Calculated properties

| Formula | Symmetry | Theory | Result |
|---|---|---|---|
| Co5Ti4Y | P4/mmm | r2SCAN | interband ε2 at 3 eV 24; interband ε2 at 5 eV 9.1 |
| Ba2Li4GeSi | Pmm2 | r2SCAN | interband ε2 at 0.5 eV 0.69; interband ε2 at 0.75 eV 2.1; interband ε2 at 1 eV 2.9; interband ε2 at 1.25 eV 6.2; interband ε2 at 1.5 eV 16; interband ε2 at 2 eV 14 |
| NpNi2Ge2 | I4/mmm | r2SCAN | interband ε2 at 3 eV 9.9; interband ε2 at 5 eV 8.9 |
| AlZn2PtSr | Imm2 | r2SCAN | interband ε2 at 0.5 eV 76; interband ε2 at 0.75 eV 48; interband ε2 at 1 eV 41; interband ε2 at 1.25 eV 35; interband ε2 at 1.5 eV 28; interband ε2 at 2 eV 15 |
| WThB4 | Cmmm | r2SCAN | interband ε2 at 3 eV 14; interband ε2 at 5 eV 13 |
| CuLa4N | Pmmn | r2SCAN | interband ε2 at 3 eV 7.1; interband ε2 at 5 eV 4.9 |
| YScPt2Ga2 | P-3m1 | r2SCAN | interband ε2 at 3 eV 13; interband ε2 at 5 eV 8.5 |
| Ti4CP2N | P-3m1 | r2SCAN | interband ε2 at 0.5 eV 30; interband ε2 at 0.75 eV 33; interband ε2 at 1 eV 30; interband ε2 at 1.25 eV 28; interband ε2 at 1.5 eV 24; interband ε2 at 2 eV 20 |
| PtNi4Ti | F-43m | r2SCAN | interband ε2 at 3 eV 19; interband ε2 at 5 eV 6.2 |
| Al3PdLa | I4mm | r2SCAN | interband ε2 at 0.5 eV 54; interband ε2 at 0.75 eV 53; interband ε2 at 1 eV 32; interband ε2 at 1.25 eV 22; interband ε2 at 1.5 eV 27; interband ε2 at 2 eV 19 |
| PdNiV2 | P4/mmm | r2SCAN | interband ε2 at 3 eV 22; interband ε2 at 5 eV 9.6 |
| Y2WC2 | P42/mnm | r2SCAN | interband ε2 at 0.5 eV 35; interband ε2 at 0.75 eV 23; interband ε2 at 1 eV 30; interband ε2 at 1.25 eV 20; interband ε2 at 1.5 eV 17; interband ε2 at 2 eV 14 |
| Sn2AgCuSr | I-4m2 | r2SCAN | interband ε2 at 0.5 eV 20; interband ε2 at 0.75 eV 14; interband ε2 at 1 eV 9.9; interband ε2 at 1.25 eV 8.7; interband ε2 at 1.5 eV 7.1; interband ε2 at 2 eV 12 |
| SrZrPd6 | P4/mmm | r2SCAN | interband ε2 at 0.5 eV 38; interband ε2 at 0.75 eV 15; interband ε2 at 1 eV 6.4; interband ε2 at 1.25 eV 5.7; interband ε2 at 1.5 eV 16; interband ε2 at 2 eV 28 |
| Pd3Ti3GeSi2 | P-62m | r2SCAN | interband ε2 at 3 eV 12; interband ε2 at 5 eV 8.9 |
| GaTi2Zr | P4/mmm | r2SCAN | interband ε2 at 0.5 eV 97; interband ε2 at 0.75 eV 63; interband ε2 at 1 eV 46; interband ε2 at 1.25 eV 36; interband ε2 at 1.5 eV 26; interband ε2 at 2 eV 24 |
| Zn3Co2Ti3 | P-62m | r2SCAN | interband ε2 at 0.5 eV 106; interband ε2 at 0.75 eV 47; interband ε2 at 1 eV 43; interband ε2 at 1.25 eV 26; interband ε2 at 1.5 eV 26; interband ε2 at 2 eV 27 |
| Ti3Ni2Rh2 | C2/m | r2SCAN | interband ε2 at 3 eV 26; interband ε2 at 5 eV 11 |
| MnFeSi2 | P4/mmm | r2SCAN | interband ε2 at 3 eV 15; interband ε2 at 5 eV 6.3 |
| In7AuCa2 | P-4m2 | r2SCAN | interband ε2 at 0.5 eV 34; interband ε2 at 0.75 eV 28; interband ε2 at 1 eV 32; interband ε2 at 1.25 eV 28; interband ε2 at 1.5 eV 37; interband ε2 at 2 eV 31 |
| AlPt6Mg | P4/mmm | r2SCAN | interband ε2 at 0.5 eV 42; interband ε2 at 0.75 eV 33; interband ε2 at 1 eV 30; interband ε2 at 1.25 eV 27; interband ε2 at 1.5 eV 29; interband ε2 at 2 eV 28 |
| Bi4Rh2Mg | R-3m | r2SCAN+rVV10 | interband ε2 at 0.5 eV 48; interband ε2 at 0.75 eV 53; interband ε2 at 1 eV 43; interband ε2 at 1.25 eV 38; interband ε2 at 1.5 eV 32; interband ε2 at 2 eV 19 |
| RhLa3NTe | P2_1/m | r2SCAN+rVV10 | interband ε2 at 0.5 eV 6.0; interband ε2 at 0.75 eV 9.4; interband ε2 at 1 eV 5.0; interband ε2 at 1.25 eV 6.3; interband ε2 at 1.5 eV 6.1; interband ε2 at 2 eV 7.2 |
| Ca2Pd5Pt5 | Pmmm | r2SCAN | interband ε2 at 3 eV 10; interband ε2 at 5 eV 4.8 |